First-principles data

Task: estimate the CCSD(T)//ωB97X-D3(BJ) result for the gas-phase dissociative ionization e⁻ + SnF2(OH) → SnF2⁺ + OH + 2 e⁻ (remark: not checked against measurements).
Answer: thermochemical threshold at 0 K 12.74 eV